Simulation summary

Q: What does DFT-LDA give for a neutral Zn vacancy (site 1 of 4) in MgZn4S4Se (space group Cm) (30-atom cell) (remark: doubtful)?
A: The net spin moment of the cell is 0.192 μB and the largest spin moment on one atom is 0.050 μB.

Task: estimate the DFT (PBEsol) result for Nb_Mo in a sheet of ordered W0.5Mo0.5O2 (on 1 of 6 sublattice sites) (remark: doubtful).
Answer: net spin moment of the cell 0.486 μB and largest spin moment on one atom 0.020 μB

Q: What does r2SCAN+D4 give for Li_i^{×} in Li2CuO2 (lithium cuprate) (space group Immm) (25-atom supercell)?
A: The net spin moment of the cell is 4 μB and the largest spin moment on one atom is 0.518 μB.

Task: estimate the PBE+D3(BJ) result for Ga_Se^{×} (site 2 of 2) in γ-gallium selenide (28-atom supercell).
Answer: net spin moment of the cell 0.995 μB and largest spin moment on one atom 0.111 μB

Task: estimate the DFT (PBE) result for F substituting for O (next to 2 Hf) in HfZrO4 (space group P-4m2) (25% F) (remark: doubtful).
Answer: net spin moment of the cell 0.102 μB and largest spin moment on one atom 0.038 μB

Task: estimate the RPBE result for Zr_Sc (site 2 of 2) in ScAlO3 (scandium aluminate) (space group R3) (on 1 of 8 sublattice sites).
Answer: net spin moment of the cell 0.999 μB and largest spin moment on one atom 0.283 μB

Q: What does vdW-DF-cx give for V_Br^{×} in K3Cl2Br (space group P-3m1) (36-atom supercell)?
A: The net spin moment of the cell is 0.965 μB and the largest spin moment on one atom is 0.095 μB.

Q: What does PBE+D4 give for V_Sb^{×} (next to 1 Al and 3 In) in ordered In0.5Al0.5Sb (space group R3m) (28-atom supercell) (remark: doubtful)?
A: The net spin moment of the cell is 0.002 μB and the largest spin moment on one atom is 0.000 μB.

Q: What does DFT-LDA give for Se_As in a sheet of As (arsenic) (biaxially strained in plane by +2%, doped at 1 in 32) (remark: doubtful)?
A: The net spin moment of the cell is 0.499 μB and the largest spin moment on one atom is 0.061 μB.

Q: What does DFT (PBE) give for a neutral B interstitial in half-Heusler YNiBi (space group F-43m) (24-atom cell) (remark: doubtful)?
A: The net spin moment of the cell is 0.430 μB and the largest spin moment on one atom is 0.128 μB.

Q: What does PBEsol+U give for Sc_Hf (site 2 of 2) in ordered Hf0.75Zr0.25O2 (space group P-42m) (on 1 of 6 sublattice sites) (remark: doubtful)?
A: The net spin moment of the cell is 0.036 μB and the largest spin moment on one atom is 0.003 μB.

Q: What does HSE06 hybrid DFT give for C_P (site 1 of 2) in BP (boron phosphide) (space group P3m1) (on 1 of 18 sublattice sites) (remark: doubtful)?
A: The net spin moment of the cell is 0.000 μB and the largest spin moment on one atom is 0.000 μB.

Q: What does vdW-DF-C09 give for V_Na^{×} (site 2 of 3) in Na2SeO3 (sodium selenite) (space group P321) (36-atom supercell)?
A: The net spin moment of the cell is 0.994 μB and the largest spin moment on one atom is 0.113 μB.

Task: estimate the r2SCAN meta-GGA result for O_i^{×} in LaBi2O4Cl (space group P4/mmm) (32-atom supercell) (remark: doubtful: the moment doesn't fit the electron count, so bands are partly filled on this k-mesh).
Answer: net spin moment of the cell 1.791 μB and largest spin moment on one atom 0.584 μB

Task: estimate the DFT (PBE) result for V_Al^{×} (site 3 of 5) in ordered AlP0.4As0.6 (space group R3m) (70-atom supercell) (remark: doubtful: the moment doesn't fit the electron count, so bands are partly filled on this k-mesh).
Answer: net spin moment of the cell 2.852 μB and largest spin moment on one atom 0.263 μB

Task: estimate the mBJ result for C_N (site 5 of 8) in ordered Ge0.5Si2.5N4 (space group Pm) (with 12.5% carbon).
Answer: net spin moment of the cell 1 μB and largest spin moment on one atom 0.403 μB

Task: estimate the r2SCAN+D3(BJ)-ATM result for B_C in Na2CO3 (sodium carbonate) (space group C2/m) (with 12.5% boron).
Answer: net spin moment of the cell 1 μB and largest spin moment on one atom 0.245 μB

Q: What does TPSS give for C substituting for N (site 1 of 3) in GaAl5N6 (space group P31m) (1 in 18)?
A: The net spin moment of the cell is 1.001 μB and the largest spin moment on one atom is 0.298 μB.

Q: What does DFT-LDA give for F_O (site 3 of 3) in ordered Mg0.8Zn0.2O (space group R-3m) (on 1 of 20 sublattice sites) (remark: doubtful)?
A: The net spin moment of the cell is 0.000 μB and the largest spin moment on one atom is 0.000 μB.

Q: What does HSEsol give for P_Se in ordered W0.5Mo0.5SeTe (space group P-6m2) (with 12.5% phosphorus) (remark: doubtful)?
A: The net spin moment of the cell is 0.500 μB and the largest spin moment on one atom is 0.050 μB.

Task: estimate the HSE06+D3(BJ) result for C_N (site 2 of 6) in InGa5N6 (space group P3m1) (with 16.7% carbon) (remark: doubtful).
Answer: net spin moment of the cell 0.280 μB and largest spin moment on one atom 0.121 μB

Task: estimate the DFT-LDA result for Au_Sn (3-fold site) in Sn2SiS4 (space group P2_1/c) (on 1 of 8 sublattice sites).
Answer: net spin moment of the cell 0.969 μB and largest spin moment on one atom 0.226 μB

Task: estimate the DFT (PBE) result for V_Sr^{×} in Sr2TiO4 (strontium orthotitanate) (space group Fmmm) (-2% biaxial epitaxial strain on (110) (ordered-phase indexing), 35-atom simulation cell).
Answer: net spin moment of the cell 1.999 μB and largest spin moment on one atom 0.177 μB

Q: What does DFT (PBEsol) give for Ga_Sn in ordered Sn0.5Ge0.5Se2 (space group I-4) (on 1 of 5 sublattice sites)?
A: The net spin moment of the cell is 0.925 μB and the largest spin moment on one atom is 0.109 μB.